We ran rev-vdW-DF2 on SiH3F(ads) → SiH3(ads) + F(ads) on C54-TiSi2(131) (Si/Ti termination, a < b < c) (remark: this method missed its lab check) and found that its activation barrier from the adsorbed reactant is 0.22 eV and its energy of the transition state relative to the gas-phase reactant is -1.09 eV.
We ran binary-encounter-Bethe (BEB) theory on Hartree-Fock orbitals with an ωB97M-V threshold on gaseous WBr3 (name: tungsten tribromide) (remark: not checked against measurements; Hartree-Fock's electronic state may differ from DFT's) and found that its total electron-impact ionization cross section at 10 eV is 0.340 Å², its total electron-impact ionization cross section at 12 eV is 0.805 Å², its total electron-impact ionization cross section at 15 eV is 3.25 Å², its total electron-impact ionization cross section at 20 eV is 7.58 Å², its total electron-impact ionization cross section at 30 eV is 12.5 Å² and its total electron-impact ionization cross section at 50 eV is 15.9 Å².
We ran a mean-field microkinetic model on rev-vdW-DF2 (worse than guessing on published processes) on thermally activated ALD of IrSi using IrCl(CO)3/SiH2I2 cycles on IrSi(011) terminated by silicon (cell edges b < a < c) (doses: 10 Pa for 2 s then 100 Pa for 10 s, with 5 s purges) (remark: this model missed its lab check; growth from the precursor alone may be false; the model has no sink for the precursor's carbon, so any that stays limits growth; some by-products' volatility is assumed; no growth of IrSi, with solid SiC favoured; that may be false, as this functional puts deposition too far uphill) and found that its net Ir growth per cycle (100 °C) is 0.00 atoms/nm², its net Si growth per cycle (100 °C) is 0.00 atoms/nm², its net Ir growth per cycle (200 °C) is 0.060 atoms/nm² and its net Si growth per cycle (200 °C) is 0.10 atoms/nm².
We ran r2SCAN+rVV10 on one Ne atom in SiO2 glass (transition-state structure in the ring of 7 Si and 7 O forming one cell's limiting constriction, whose centre lies 2.05 Å from the nearest atom of the undistorted network, shortest contact 2.49 Å from guest Ne to host O) (remark: a learned potential made the glass) and found that its harmonic wavenumber of the guest with the glass held still (highest mode) is 240 cm-1 and its harmonic wavenumber of the guest with the glass held still (2nd highest mode) is 120 cm-1.
When ruthenium impurity atoms dissolved in cubic Mo in Im-3m is calculated with RPBE on r2SCAN geometries (remark: the same calculation in r2SCAN missed its lab check on differences between solutes), the equilibrium activation energy of diffusion by vacancies, from its most stable site is 3.51 eV.
We ran HSE06 on a vacant hafnium site in m-HfO2 (charge-state-specific ground-state geometry) (remark: a doubtful state; not checked against measurements) and found that its change in formation energy at a hydrostatic volume change of -1.5% (charge -4, Fermi level at the valence band top) is 200 meV, its change in formation energy at a hydrostatic volume change of +1.5% (charge -4, Fermi level at the valence band top) is -172 meV, its change in formation energy at -2% biaxial strain in the (001) plane (charge -4, Fermi level at the valence band top) is 619 meV, its change in formation energy at +2% biaxial strain in the (001) plane (charge -4, Fermi level at the valence band top) is -581 meV, its change in formation energy at -1% strain under uniaxial stress along [100] (charge -4, Fermi level at the valence band top) is 195 meV and its change in formation energy at +1% strain under uniaxial stress along [100] (charge -4, Fermi level at the valence band top) is -205 meV.
When an O vacancy with added F near the interface of amorphous SiO2 on amorphous InGaZnO4 (model 2) (2.1 Å into the amorphous InGaZnO4 from interface 2) is calculated with HISS (remark: one site in one model; shallow levels aren't counted), the stable charge across the gap of amorphous InGaZnO4 is 1 e.
We ran HSE06 at r2SCAN's lattice on silicon replacing aluminum paired with hafnium replacing aluminum in theta-Al2O3 (charge -1, Cs symmetry, atom: the defect's Si, with 4 O as neighbours) and found that its single-atom (Einstein) wavenumber (stiffest axis, with all other atoms held) is 527 cm-1.
When the gas-phase reaction [GaMe2(NH2)]2 → 2 GaMe2(NH2) is calculated with a collision-limit estimate on r2SCAN-D4//PBE0-D3(BJ) (remark: not checked against measurements), the log10 of an upper bound on the high-pressure rate constant in s⁻¹ (200 °C) is 0.1, the log10 of an upper bound on the high-pressure rate constant in s⁻¹ (300 °C) is 3.7 and the log10 of an upper bound on the high-pressure rate constant in s⁻¹ (400 °C) is 6.2.
When HI_ads on rhodium (111) is calculated with rev-vdW-DF2 (remark: some starts fell apart, so it may be short-lived), the zero-point energy change on adsorption is 0.03 eV, the net Bader charge on the adsorbate is 0.19 e, the work function change on adsorption (one adsorbate per 1.01 nm²) is -0.68 eV and the highest harmonic wavenumber of the adsorbate is 1973 cm-1.
We ran TASK on a Si dangling bond (backed by two N and one O) with P in place of the Si near the interface of SiO2 on Si3N4 (0.7 Å into the a-Si3N4 from interface 2) (remark: one site in one model; shallow levels aren't counted) and found that its stable charge with the Fermi level at the VBM of amorphous Si3N4 is 0.00 e and its stable charge with the Fermi level at the CBM of amorphous Si3N4 is -2 e.
We ran rev-vdW-DF2 on Al(N(CH3)2)(CH3O)(ads) on Al3Ta(110) with outermost Al layer (remark: this method missed its lab check) and found that its formation energy (against Al(s), CH4(g), NH3(g), H2O(g) and H2(g)) is 0.26 eV.
We ran a collision-limit estimate on CCSD(T)//PBE0-D3(BJ) on the gas-phase reaction Rh(Me-amd)(cod) → Rh(cod) + Me-amd (Me-amd: N,N'-dimethylacetamidinato, cod: 1,5-cyclooctadiene) (remark: not checked against measurements; the program warned about an electronic state) and found that its log10 of an upper bound on the high-pressure rate constant in s⁻¹ (200 °C) is -25.2, its log10 of an upper bound on the high-pressure rate constant in s⁻¹ (300 °C) is -17.2 and its log10 of an upper bound on the high-pressure rate constant in s⁻¹ (400 °C) is -11.5.
When hexagonal BiPd in P63/mmc (DFT-r2SCAN optimised crystal structure) is calculated with HSE06 + Boltzmann transport with a constant mean free path (remark: the same calculation in r2SCAN missed its lab check), the ordinary weak-field Hall coefficient at 295 K (negative if electron-like) (field along a) is -1.17 ×10⁻¹⁰ m³/C, the ordinary weak-field Hall coefficient at 295 K (negative if electron-like) (field along c) is -1.75 ×10⁻¹⁰ m³/C and the ordinary weak-field Hall coefficient at 295 K (negative if electron-like) (averaged over directions) is -1.36 ×10⁻¹⁰ m³/C.
We ran r2SCAN on an H atom (neighbours Zn at 1.71 Å (which has 3 O), Zn at 1.75 Å (3 O); nearest O at 2.89 and 2.90 Å) at an O vacancy holding one H (charge +1; as H on metal; the missing O was bonded to 4 Zn; nearest metals Zn at 1.8 Å, Zn at 1.8 Å, Zn at 2.4 Å, Zn at 2.9 Å and Zn at 3.1 Å) in amorphous In-Zn-O with In:Zn = 1:5 (remark: such values missed their lab check, which had only other elements; a learned potential made the glass) and found that its quadrupole coupling C_Q of ²H is 0.044 MHz and its field-gradient asymmetry η is 0.79.
When tetragonal (P42/nmc) Hf0.5Zr0.5O2 with Sc on 6.25% of the cation sites, compensating vacancies on 1.56% of the O sites and uncompensated vacancies on 1.56% of the O sites (stress-free, one quasi-random Hf15Zr15Sc2O62 cell) is calculated with HSE06 on r2SCAN+rVV10 geometries (remark: the same calculation in r2SCAN+rVV10 missed its lab check), the energy relative to the polar Pca21 phase is 27.5 meV per formula unit.
When a free-standing (011) slab of polar orthorhombic (Pca21) Hf0.5Zr0.5O2 with 8 cation layers (polar axis c, Hf and Zr in alternate planes, in-plane lattice relaxed, with areas as cut, with 1 × (OH⁻ added on the positive face and H⁺ added on the negative face) per 37 Å² cell) is calculated with HSE06 on r2SCAN+rVV10 geometries (remark: this method missed its lab check; sensitive to the arrangement of H; the k-mesh can miss a band edge), the ionisation energy (from the bulk band edge, polarization's positive face) is 8.13 eV and the ionisation energy (from the bulk band edge, polarization's negative face) is 6.97 eV.
When the reaction Ru(EtCp)2* + H* → Ru(EtCp)* + EtCpH* on Al-terminated RuAl(100) (EtCpH: 1-ethylcyclopentadiene) is calculated with optB88-vdW//rev-vdW-DF2 (remark: this method puts whole depositions too far uphill), the reaction energy (each species adsorbed separately) is -1.84 eV.
We ran PBEsol on rescaled r2SCAN geometries (VASP) on Ge_C at the (111) intrinsic stacking fault in cubic C in Fd-3m (in the q = 0 charge state) (remark: not checked against measurements) and found that its segregation energy (on the site nearest the fault plane, negative if bound) is -0.486 eV.
When aluminum replacing germanium in rutile GeO2 (1×10²⁰ cm⁻³ of defects in the -1 charge state, neglecting phonon-carrier scattering) is calculated with PBEsol (partly with r2SCAN force constants) + T-matrix and Boltzmann transport (remark: the same calculation in r2SCAN missed its lab check on dopants that give free carriers), the mean phonon-defect scattering rate from the mass change alone (1.5 THz) is 0.072 ns⁻¹, the mean phonon-defect scattering rate from the mass change alone (2 THz) is 0.22 ns⁻¹, the mean phonon-defect scattering rate from the mass change alone (3 THz) is 1.2 ns⁻¹, the mean phonon-defect scattering rate from the mass change alone (4 THz) is 4.9 ns⁻¹, the mean phonon-defect scattering rate from the mass change alone (6 THz) is 29 ns⁻¹ and the mean phonon-defect scattering rate from the mass change alone (8 THz) is 37 ns⁻¹.
We ran DD-PBE0 on substitutional F at the O site in low-density amorphous InGaZnO4 (ρ = 5.53 g/cm³) (O site originally coordinated by Ga (1.85 Å) and two Zn (1.87 and 1.97 Å)) (remark: a learned potential made the glass; not checked against measurements; one site in one model) and found that its reaction energy of filling the O vacancy (negative if favourable) (from ½F2, charge 0 when empty and +1 when filled, Fermi level at the conduction band minimum) is -4.46 eV and its reaction energy of filling the O vacancy (negative if favourable) (from ½F2, charge +2 when empty and +1 when filled, Fermi level at the conduction band minimum) is -4.90 eV.
When interstitial C in HfAl in Cmcm is calculated with PBEsol + defect scattering theory (remark: not checked against measurements), the residual resistivity in the dilute limit (averaged over directions) is 14.0 μΩ cm per at.%.
We ran HSE06 on r2SCAN geometries on a Ga atom (bonded to 4 O; 3.89 Å from the defect) at an O vacancy holding one H (charge +1; as H on metal; the missing O was bonded to 3 Ga; nearest metals Ga at 1.9 Å, Ga at 2.2 Å, Ga at 2.3 Å, Ga at 3.3 Å and Ga at 3.7 Å) in Ga2O3 in the amorphous phase (remark: such values missed their lab check; a learned potential made the glass) and found that its quadrupole coupling C_Q of ⁷¹Ga is 25.8 MHz.
We ran r2SCAN on r2SCAN+rVV10 geometries on one triplet O2 molecule in amorphous silicon oxycarbide with 9% C and no H (modelled as Si42C10O64) (at one cell's lowest site, centred 3.04 Å from the nearest atom of the undisturbed glass, closest contact O to O 3.07 Å) (remark: not checked against measurements; the glass is a bond-switching model; the search can miss sites where the gas takes an electron or reacts) and found that its solution energy (from the free gas, negative if bound) is -0.10 eV.